| Compound | Space group | Case | Method | Remark | Result |
|---|---|---|---|---|---|
| F_O defect in a-In-Ga-Zn-O with a cation ratio of In:Ga:Zn = 1:3:6 | - | - | HSE06 (relaxed in HSE06) | a learned potential made the glass; not checked against measurements; some of the neutral vacancies are shallow in r2SCAN, and may ionise in a larger cell | standard deviation over sites of the Fermi level, counted upwards from the conduction band minimum, at which the ion takes two electrons and parts into a neutral O vacancy and a distant ion (charge +1) 0.24 eV |
| amorphous In-Ga-Zn oxide (In:Ga:Zn = 3:1:1) | - | O atom (bonded to 3 In at 2.05 to 2.11 Å), defect-free, quenched sample 7 | LAK on r2SCAN geometries | such values missed their lab check; a learned potential made the glass | nuclear quadrupole coupling constant C_Q of ¹⁷O 5.38 MHz |
| a-GaZnO (Ga:Zn = 1:5) | - | O atom (neighbours Zn at 1.79 Å (which has 3 O), Zn at 1.91 Å (4 O), Zn at 1.91 Å (4 O); 3.02 Å from the defect) at an O vacancy (charge 0; the missing O was bonded to 1 Ga and 2 Zn; nearest metals Ga at 1.5 Å, Zn at 1.5 Å, Zn at 2.2 Å, Zn at 3.2 Å and Zn at 3.6 Å) | LAK with a full core hole on r2SCAN geometries | such values missed their lab check; a learned potential made the glass | chemical shift of the O K absorption edge onset vs. the same atom with the defect absent -0.28 eV; shift of the intensity-weighted mean energy of the O K-edge absorption vs. the same atom with the defect absent 0.18 eV |
| interstitially incorporated Nb in amorphous Ta₅₀Si₂₀N₃₀ | - | optimized from starting points in the largest free-volume pockets, avg. over sites | RPBE on r2SCAN geometries | not checked against measurements; a learned potential made the glass; an estimate, as the glass settled further at some sites | insertion energy relative to bulk Nb 0.08 eV |
| yttrium aluminum garnet (YAG) | - | Sr-on-Al substitution (SrAl), Wyckoff 16a site, 6-fold coordinated by O, mean neighbour distance 1.92 Å | r2SCAN with HSE06 band edges | this method missed its lab check | highest thermodynamically stable charge state 1 e; lowest stable charge state -1 e |
| H₂ adsorbed on Si-terminated PtSi(011) (axes b < a < c) with 11.4 F per nm² adsorbed beforehand | - | slab cell with a surface area of 1.58 nm² | rev-vdW-DF2 | the surface itself rearranges; the layer rearranges into a lower form than its reference; an adsorbed state may be short-lived; the search may have missed a lower arrangement of the layer; may include a further rebuilding of the surface; the layer is metastable | H–H bond length in the adsorbate 0.75 Å |
| platinum (Pt) | - | Al–vacancy pair (AlPt–VPt), at the lowest point of the migration energy curve | RPBE | the same calculation in PBEsol missed its lab check | defect relaxation volume -8.9 Å³ |
| amorphous SiO_x network with stoichiometry x = 1.75 (represented by Si₄₀O₇₀) | - | reaction Si-Si + HBr → Si-Br + H-Si of one molecule with one Si-Si bond, at one representative 2.35 Å bond, attacked Si coordinated to 3 O and 1 Si, leaving Si coordinated to 3 O and 1 Si at 106°, 109° and 117° to that bond | rev-vdW-DF2 on r2SCAN+rVV10 geometries | barely checked against measurements; the glass is a bond-switching model; other bonds change too; probably about 0.2 eV too low, to judge by coupled cluster on molecules | relative TS energy ΔE_TS (w.r.t. the gas-phase reactant and guest-free glass) 1.88 eV; reaction barrier measured from the molecule's most stable state beside the bond 1.93 eV |
| alpha-cristobalite SiO₂ (101) surface carrying 4.9 × 10¹⁴ single silanols/cm² | - | band of the O-H stretch of OH bonded to Si (one mode per cell) at the reacting site before the step O-SiMe3* + InMe3 → O-InMe2* + SiMe4 (earlier: SiMe3(NMe2) binds at O-H and loses NMe2 as HNMe2), 1.6 nm² per periodic cell | GGA-PBEsol | - | mean bond distance of the stretching bonds 0.975 Å |
| H₂O(ads) → OH(ads) + H(ads) on acetylacetonate-covered Rh(211) (1.7 ligands/nm²) | - | 1.78 nm² cell, acac: acetylacetonate | RPBE//rev-vdW-DF2 | any barrier to entering the layer is left out | transition-state energy relative to the gas-phase reactant 0.68 eV |
| silicon (Si) | - | In-Li pair (In_Si–Liᵢ), charge state 0, C_3v symmetry | r²SCAN | - | mean Li–Si distance over 3 neighbors of the defect Li atom in a 64-site cell with one k-point 2.480 Å; net integrated spin magnetization 0 μB |
| a-InGaO (In:Ga = 3:1) | - | O atom (of a hydroxyl; neighbours In at 2.18 Å (which has 6 O), In at 2.20 Å (6 O), In at 2.24 Å (6 O); H at 1.022 Å; 1.02 Å from the defect) at interstitial H (charge +1; as a hydroxyl; nearest metals In at 2.4 Å, In at 2.4 Å, In at 2.8 Å, In at 2.9 Å and In at 2.9 Å) | r²SCAN | such values missed their lab check; a learned potential made the glass; the sign means little, as η is near 1 | nuclear quadrupole coupling constant C_Q of ¹⁷O -3.54 MHz; η (EFG) 0.90 |
| reaction CO* → C* + O* on Si-terminated TaSi2(10-12) precovered with 5.9 O per nm² | - | slab cell with a surface area of 1.53 nm² | harmonic transition-state theory on optB88-vdW//rev-vdW-DF2 | the same calculation in rev-vdW-DF2 missed its lab check on clean surfaces' barriers; the barrier may be too high, as the path starts above the reactants' lowest state; the surface itself rearranges; any barrier to entering the layer is left out | log10(reaction probability per collision from the gas) at 300 °C, site blocking by the layer ignored -3.5 |
| palladium silicide (Pd₂Si) | P6̄2m | C bound to the Pd vacancy, most stable inequivalent Pd site, C with 2 Si + 2 Pd neighbours, including the vacancy formation energy, diamond as C reference, Pd removed to elemental Pd | r²SCAN | not checked against measurements | energy of solution ΔE_sol (ZPE not included) 3.83 eV |
| clean β-Ga₂O₃(010) | - | ordered monolayer of the thiol C4H10S (R-SH → RS* + H*, R = butyl, H* on a surface anion), areal density 1.46 nm⁻², 1-molecule supercell | r2SCAN+rVV10 on rev-vdW-DF2 geometries | this kind of calculation missed its lab check; such changes were mostly too negative | work function shift ΔΦ on coating (vacuum-level step, excluding band bending) -1.52 eV |
| pristine ruthenium (0001) surface | - | one impact of a neutral 25 eV H atom, incident at 90° to the surface plane, undeflected path 0.77 and 1.30 Å from Ru atoms at the top and 2.0 Å below it, respectively, target temperature 0 K, depth increasing inward from the highest host atom | r2SCAN molecular dynamics | one trajectory, not a mean; leaves out the loss to the electrons, which may be larger | slab kinetic energy at 13.5 fs 0.98 eV; slab kinetic energy at 59.4 fs 0.30 eV |